ordered In0.25Ga1.75O3 (P-1) | HSE06 | calculated band gap including spin-orbit coupling: 3.94 eV
Ba7Fe7F34 (C2/m) | r2SCAN+U | calculated direct gap Eg^dir: 1.07 eV | calculated band gap including spin-orbit coupling: 1.07 eV
Ba3Zr2O7(001) surface (I4/mmm) | r2SCAN | r2SCAN molecular adsorption energy of H2: -0.12 eV
Zn2SiO4 (R-3), substitutional copper impurity at the zinc site | r2SCAN, against HSE06's band edges | defect donor level below the conduction band edge: 3.86 eV | acceptor ionization energy: 3.53 eV | distance of the deepest charge transition level from the closer band edge: 1.30 eV | defect PL peak position: 2.47 eV | classical capture barrier: 1.43 eV